double perovskite Ba₂CdTeO₆ was studied in r2SCAN+rVV10, where its net magnetization equals 0.00 Bohr magnetons per atom.

Within r2SCAN, Hf₂CuP [P2₁/m] is found to have a net magnetization of 0.00 Bohr magnetons per atom.

tetragonal NaTaO3 [P4/mbm] was studied in r2SCAN+rVV10, where its net magnetization equals 0.00 Bohr magnetons per atom.

Within PBEsol, V₅GeSi₂ [I4/mcm] is found to have a net magnetization of 0.00 Bohr magnetons per atom.

Within r2SCAN, Zr₄InGe₇ [Pmm2] is found to have a net magnetization of 0.00 Bohr magnetons per atom.

niobium monophosphide [Fm3̄m] was studied in r2SCAN, where its net magnetization equals 0.00 Bohr magnetons per atom.

Cu₂SiSeS₂ [Cmc2₁] was studied in r2SCAN, where its net magnetization equals 0.00 Bohr magnetons per atom.

Within HSE06, thallous tungstate [P3̄m1] is found to have a net magnetization of 0.00 Bohr magnetons per atom.

In₂AsSe [P4/mmm] was studied in r2SCAN, where its net magnetization equals 0.00 Bohr magnetons per atom.

Within PBEsol, zirconium monoboride [R3̄m] is found to have a net magnetization of 0.00 Bohr magnetons per atom.

Bi₂AsS₂ [C2/m] was studied in vdW-DF3-opt2, where its net magnetization equals 0.00 Bohr magnetons per atom.

Within r2SCAN, Tm3Pd4Ge4 [Immm] (remark: 4f moments left out) is found to have a net magnetization of 0.00 Bohr magnetons per atom.

dipalladium silicide [P6̄2m] was studied in revTPSS, where its net magnetization equals 0.00 Bohr magnetons per atom.

Ca₃TlN [Pm3̄m] was studied in r2SCAN, where its net magnetization equals 0.00 Bohr magnetons per atom.

RhMo₇(P₂O₇)₈ [P1̄] was studied in r2SCAN+U (remark: the magnetic order is undecided), where its net magnetization equals 0.11 Bohr magnetons per atom.

Within r2SCAN, Sc₂Pd₂₁P₆ [Fm3̄m] is found to have a net magnetization of 0.00 Bohr magnetons per atom.

ordered Cd₀.₈Zn₀.₂Te [R3m] was studied in r2SCAN+rVV10, where its net magnetization equals 0.00 Bohr magnetons per atom.

Within r2SCAN, platinum digermanide [Fm3̄m] is found to have a net magnetization of 0.00 Bohr magnetons per atom.

Within r2SCAN+rVV10, PbSn3Te4 [Pm-3m] is found to have a net magnetization of 0.00 Bohr magnetons per atom.

Within r2SCAN+rVV10, Eu₄Sb₂O [I4/mmm] is found to have a net magnetization of 4.00 Bohr magnetons per atom.

Within r2SCAN+U, Ba2VO4 [P21/c] (remark: the magnetic order is undecided) is found to have a net magnetization of 0.14 Bohr magnetons per atom.

Within r2SCAN, LiCu₅B₁₂O₂₄ [I4̄] (remark: the magnetic order is undecided) is found to have a net magnetization of 0.10 Bohr magnetons per atom.

Within r2SCAN+rVV10, Ta₂NbTe₆ [C2/m] is found to have a net magnetization of 0.00 Bohr magnetons per atom.

Within r2SCAN, Li₄Cu₃Mn₃Sn₂O₁₆ [C2/m] (remark: the magnetic order is undecided) is found to have a net magnetization of 0.29 Bohr magnetons per atom.

Within r2SCAN+rVV10, V₆PtGa [Pm3̄] (remark: the magnetic order is undecided) is found to have a net magnetization of 0.00 Bohr magnetons per atom.

Pt₂Cu [C2/m] was studied in r2SCAN, where its net magnetization equals 0.00 Bohr magnetons per atom.

Ag3NbTe4 [P-43m] was studied in r2SCAN+rVV10, where its net magnetization equals 0.00 Bohr magnetons per atom.

Hf3PbN [Pm-3m] was studied in r2SCAN, where its net magnetization equals 0.00 Bohr magnetons per atom.

Within LDA, Sc₃Ag₄Al₄ [Immm] is found to have a net magnetization of 0.00 Bohr magnetons per atom.

ZnGeTeO6 [P312] was studied in r2SCAN, where its net magnetization equals 0.00 Bohr magnetons per atom.

Within r2SCAN+rVV10, Na4SeS [P4/mmm] is found to have a net magnetization of 0.00 Bohr magnetons per atom.

ZnNiGeO₄ [P4₁22] was studied in r2SCAN+U, where its net magnetization equals 0.00 Bohr magnetons per atom.